{"compound": "TiVN2", "space_group": "R-3m, rhombohedral", "system": "treated as non-magnetic", "method": "DFT-PBE", "formation energy per atom [eV per atom]": -1.34}
{"compound": "PaHf2O6", "space_group": "P42/mnm, tetragonal", "method": "DFT-PBE", "volume per atom [Å3/atom]": 14.0}
{"compound": "GdCrS3", "space_group": "Cmcm", "method": "DFT-PBE", "magnetic moment per atom [μB/atom]": 0.80}
{"compound": "AuGaP2S6", "space_group": "R3, rhombohedral", "method": "DFT (r2SCAN)", "magnetic moment per atom [μB/atom]": 0.00}